DFT results

| compound | space group | case | theory | site-averaged scandium 2p3/2 XPS binding energy calculated with a core hole [eV] | maximum Sc 2p3/2 BE difference between sites [eV] |
|---|---|---|---|---|---|
| ZnSc5N6 | R3m | element: Sc | r2SCAN, with a core hole | 397.84 | 0.72 |